* Ca3Mg2In2, (001)-oriented slab, approximately 10 Å thick, indexed in the ordered unit cell, with Li on the outermost Ca sites: vdW-DF2 density of electronic states g(E) within roughly 0.2 eV on either side of the Fermi level 0.679 states/eV per atom
* CrIr2Zn in P4/mmm: DFT-LDA density of electronic states g(E) within roughly 0.2 eV on either side of the Fermi level 0.669 states/eV per atom, average electron speed at the Fermi level 4.955 10⁵ m/s
* Sr5Ca2 in C2/m, (110) surface, 10.6 Å thick: DFT (PBEsol) density of electronic states g(E) within roughly 0.2 eV on either side of the Fermi level 1.394 states/eV per atom
* hexagonal NbSi2, (11-20) surface, 8.7 Å thick: DFT (PBEsol) density of electronic states g(E) within roughly 0.2 eV on either side of the Fermi level 0.349 states/eV per atom
* La4YSn3 in I4/mcm, (101) surface, 5.6 Å thick: DFT (PBEsol) density of electronic states g(E) within roughly 0.2 eV on either side of the Fermi level 1.189 states/eV per atom
* AlB2 in P6/mmm, (11-20) surface, 4.5 Å thick: r2SCAN meta-GGA density of electronic states g(E) within roughly 0.2 eV on either side of the Fermi level 0.298 states/eV per atom
* YRuO4 in P2_1/c, (001) surface, 3.6 Å thick: optB88-vdW density of electronic states g(E) within roughly 0.2 eV on either side of the Fermi level 0.812 states/eV per atom
* Ti3MoGa2 in P4/mmm: WC density of electronic states g(E) within roughly 0.2 eV on either side of the Fermi level 0.597 states/eV per atom
* Y5Ru4Ni in P4/mmm, (110) surface, 7.1 Å thick: r²SCAN+rVV10 density of electronic states g(E) within roughly 0.2 eV on either side of the Fermi level 1.025 states/eV per atom
* Nb4GeSe8 in C2/m, freestanding sheet, 2-layer stack: vdW-DF2 density of electronic states g(E) within roughly 0.2 eV on either side of the Fermi level 0.592 states/eV per atom
* Ti2NbSi6 in C222, (001) surface, 19.7 Å film: rev-vdW-DF2 density of electronic states g(E) within roughly 0.2 eV on either side of the Fermi level 0.453 states/eV per atom
* Zr5Ti4Ir4 in I4/m, (110) surface, 14.9 Å thick: HSE06 hybrid DFT density of electronic states g(E) within roughly 0.2 eV on either side of the Fermi level 0.531 states/eV per atom